First-principles data

HISS predicts that a substitutional rhodium impurity at the tin site in tetragonal rutile SnO2 (net magnetization 2 μB (q = +1), 1 μB (q = 0)) (remark: such values missed their lab check) has a PL band width W(0 K) for electron capture by the +1 state of 0.50 eV.